DFT results

ZnRuP2 (No. 160) ((0001) in-plane biaxial strain of +0.8%) was studied in AM05, where its density of states within about 0.2 eV of the Fermi level equals 0.744 states/eV per atom and its mean Fermi velocity equals 3.626 10⁵ m/s.

Within WC, WC-type NbN (under uniaxial strain of +1% in the [0001] direction) is found to have a density of states within about 0.2 eV of the Fermi level of 0.112 states/eV per atom.

ReMn2Si (Fm-3m) was studied in r2SCAN meta-GGA (remark: doubtful), where its density of states within about 0.2 eV of the Fermi level equals 0.497 states/eV per atom.

Within DFT-LDA, WVSeTe3 (No. 156) (remark: doubtful) is found to have a density of states within about 0.2 eV of the Fermi level of 0.435 states/eV per atom and a spin polarisation near the Fermi level of -4.76 %.

Within TPSS, Nb2MoSi6 (No. 21) ((001) in-plane biaxial strain of -2.25%) is found to have a density of states within about 0.2 eV of the Fermi level of 0.375 states/eV per atom.

Within WC, TiVCN (No. 123) is found to have a density of states within about 0.2 eV of the Fermi level of 0.525 states/eV per atom and a mean Fermi velocity of 4.774 10⁵ m/s.

InBNP (No. 156) was studied in DFT-LDA, where its density of states within about 0.2 eV of the Fermi level equals 0.373 states/eV per atom.

TaWC2 (P3m1) (-2.4% uniaxial strain along [1-100]) was studied in DFT (PBE), where its density of states within about 0.2 eV of the Fermi level equals 0.634 states/eV per atom, its mean Fermi velocity equals 3.266 10⁵ m/s and its uniaxial stress, positive in tension equals -2.022 GPa.

211 MAX phase V2AlC was studied in DFT (PBEsol), where its density of states within about 0.2 eV of the Fermi level equals 0.553 states/eV per atom.

hcp Cd (No. 194) (under 2 GPa) was studied in DFT (PBEsol), where its density of states within about 0.2 eV of the Fermi level equals 0.207 states/eV per atom, its mean Fermi velocity equals 14.21 10⁵ m/s, its Drude plasma energy (mean over directions) equals 8.127 eV, its Drude plasma energy (in the basal plane) equals 7.712 eV, its Drude plasma energy (along c) equals 8.898 eV and its resistivity times mean free path, ρλ (mean over directions) equals 11.71 10⁻¹⁶ Ω m².

Within DFT (PBE), SrTi2ZrO6 (No. 123) is found to have a density of states within about 0.2 eV of the Fermi level of 0.484 states/eV per atom.

Zr2CN (No. 12) was studied in DFT (PBE), where its density of states within about 0.2 eV of the Fermi level equals 0.264 states/eV per atom.